the gas-phase dissociative electron attachment e⁻ + SiFBr3 → SiBr3⁻ + F by B2GP-PLYP-D3(BJ)//ωB97X-D3(BJ) (remark: not checked against measurements) => minimum energy thermochemically required for the reaction at 0 K 3.27 eV
SbO⁺ + OH⁻ channel in the electron-impact ion-pair dissociation of gas-phase SbO(OH) by PBE0-D3(BJ)//ωB97X-D3(BJ) (remark: not checked against measurements) => minimum energy thermochemically required for the reaction at 0 K 10.20 eV
gas-phase dissociative electron attachment e⁻ + AsHMe → AsH⁻ + CH3 by r2SCAN-D4//ωB97X-D3(BJ) (remark: not checked against measurements) => minimum energy thermochemically required for the reaction at 0 K 1.32 eV
the gas-phase dissociative electron attachment e⁻ + ZnH(tBu) → ZnH + tBu⁻ by ωB97M-V//ωB97X-D3(BJ) (remark: not checked against measurements) => minimum energy thermochemically required for the reaction at 0 K 2.66 eV
gas-phase electron-impact dissociative ionization HfF<sub>2</sub>(NH<sub>3</sub>) + e⁻ → NH<sub>3</sub>⁺ + HfF<sub>2</sub> + 2e⁻ by r2SCAN-D4//ωB97X-D3(BJ) (remark: not checked against measurements; the spin-orbit correction may lower a closed shell slightly too much) => minimum energy thermochemically required for the reaction at 0 K 10.91 eV
gas-phase ion-pair formation e⁻ + SiMe(OEt)3 → Si(OEt)3⁺ + CH3⁻ + e⁻ by ωB97M-V//ωB97X-D3(BJ) (remark: not checked against measurements) => minimum energy thermochemically required for the reaction at 0 K 9.87 eV
the gas-phase dissociative electron attachment e⁻ + SiF(OMe)2 → Si(OMe)2 + F⁻ by CCSD(T)//ωB97X-D3(BJ) (remark: not checked against measurements) => minimum energy thermochemically required for the reaction at 0 K 1.17 eV
the gas-phase dissociative electron attachment e⁻ + ReO2F → ReOF + O⁻ by PBE0-D3(BJ)//ωB97X-D3(BJ) (remark: not checked against measurements) => minimum energy thermochemically required for the reaction at 0 K 5.39 eV
dissociative electron ionisation of an isolated GaS molecule into Ga⁺, neutral S and 2 outgoing electrons by B2GP-PLYP-D3(BJ)//ωB97X-D3(BJ) (remark: not checked against measurements) => minimum energy thermochemically required for the reaction at 0 K 9.51 eV
gas-phase dissociative ionization e⁻ + ZnH(OSiMe3) → Zn(OSiMe3)⁺ (rearranged) + H + 2 e⁻ by r2SCAN-D4//ωB97X-D3(BJ) (remark: not checked against measurements) => minimum energy thermochemically required for the reaction at 0 K 9.56 eV
ion-pair production in the gas phase (e + CCl<sub>2</sub>I → CCl<sub>2</sub>⁺ + I⁻ + e) by CCSD(T)//ωB97X-D3(BJ) (remark: not checked against measurements) => minimum energy thermochemically required for the reaction at 0 K 7.83 eV
the gas-phase dissociative electron attachment e⁻ + GeMe(OMe) → Ge(OMe)⁻ + CH3 by PBE0-D3(BJ)//ωB97X-D3(BJ) (remark: not checked against measurements) => minimum energy thermochemically required for the reaction at 0 K 1.98 eV
gas-phase ion-pair formation e⁻ + LaH(NHMe)2 → La(NHMe)2⁺ (rearranged) + H⁻ + e⁻ by B2GP-PLYP-D3(BJ)//ωB97X-D3(BJ) (remark: not checked against measurements) => minimum energy thermochemically required for the reaction at 0 K 6.95 eV
dissociative attachment process e + NbBr<sub>3</sub> → Br + NbBr<sub>2</sub>⁻ in the gas phase by r2SCAN-D4//ωB97X-D3(BJ) (remark: not checked against measurements; a ground state's spin is unsure) => minimum energy thermochemically required for the reaction at 0 K 2.12 eV
gas-phase dissociative ionization e⁻ + SiMe(NEt2) → Si(NEt2)⁺ + CH3 + 2 e⁻ by ωB97M-V//ωB97X-D3(BJ) (remark: not checked against measurements) => minimum energy thermochemically required for the reaction at 0 K 9.05 eV
gas-phase ion-pair formation e⁻ + GeCl3(OSiMe3) → GeCl2(OSiMe3)⁺ + Cl⁻ + e⁻ by PBE0-D3(BJ)//ωB97X-D3(BJ) (remark: not checked against measurements) => minimum energy thermochemically required for the reaction at 0 K 8.07 eV